DFT results

We ran GGA-PBEsol on ordered In0.8Ga0.2As [#160] (on the lattice of In4GaSb5) and found that its average nearest-neighbor distance ⟨dNN⟩ is 2.759 Å and its avg. NN distance at the As site (4 neighbors) is 2.790 Å. When WMoS3Se [#156] is calculated with GFN1-xTB (tight binding) (remark: doubtful: it relaxed to a cell whose proportions differ from the given one's by over 8%), the theoretical energy gap is 0.15 eV. When Pb2BiTaO6 [#123] (at 3 GPa) is calculated with GGA-PBEsol, the density of states within about 0.2 eV of the Fermi energy is 0.192 states/eV per atom. When LaNi2Ge2 [#139] is calculated with GGA-PBE, the atomic volume is 17.9 Å^3/atom.